Simulation summary

crystal; symmetry; case; functional; remark; electron effective mass [m_e]
Fe2SbAsS2; Pc, no. 7; -; PBE; -; 0.98
AlF3; Pm-3m, no. 221; -; vdW-DF-cx; -; 0.61
CdMnBrCl3; -; 2D slab; WC; -; 1.23
Bi2SeSCl2; Pmc21, no. 26; -; PBE+D3(BJ); -; 0.41
ordered Sn0.25Si0.75S2; C2, no. 5; -; PBEsol; -; 0.56
Ca3CdN2I2; Cmm2, no. 35; -; PBEsol; -; 0.41
SrMgC2O6; Pmc21, no. 26; -; r2SCAN; -; 2.03
YLuO3; R3c, no. 161; -; PBE; -; 0.44
ZrGe2Si3N8; R-3m; -; PBEsol; -; 0.28
Sn2Ge2S3Te; Pm, no. 6; 2D slab, 2 layers; LDA; doubtful: the gap is so narrow that the bands may be inverted; 0.21
WMoTe2Se2; Pm, no. 6; -; revTPSS; doubtful; 0.53
tetragonal SrHfO3; I4/mcm; -; PBE; -; 0.59